Simulation summary

WMnPd4 (P4/mmm, #123) by PET-OMat-S (machine-learned potential) (remark: not the ground state) => mean atomic volume 15.2 Å³/atom
Sr2SnSb2 (Immm, #71) by HSE06 => average DOS within approximately ±0.2 eV of the Fermi level 0.278 states/eV per atom
Ti2Mo2C3N (R-3m, #166) by HSE06 => formation enthalpy -0.70 eV/atom
BaVS3 (Pm-3m, #221), at 6 GPa by PBEsol (remark: doubtful) => largest atomic spin magnetic moment 0.272 μB
Li2FeBr5 (Cm, #8) by PBEsol => largest atomic spin magnetic moment 3.656 μB
TaMoCo8Al2 (P3m1, #156) by PBEsol => lowest optical phonon frequency at Γ (imaginary shown as negative) 57.13 1/cm
TaTiAl6 (Cmme, #67), at 8 GPa by r2SCAN => average DOS within approximately ±0.4 eV of the Fermi level 0.271 states/eV per atom
MgHg2Te3 (P-3m1, #164) by MACE-MPA-0 (machine-learned potential) => mean atomic volume 28.9 Å³/atom